Calculated properties

At the DFT (r2SCAN) level, a (01-15)-oriented surface of Ta2Fe3Ge [R-3m, rhombohedral] shows a surface energy of 2.6 J m⁻².